DFT results

formula, symmetry, theory, cell volume per atom [Å3/atom]
Cs2GeSTe2, #12, r2SCAN, 44
CaGe2Rh3, #74, r2SCAN, 17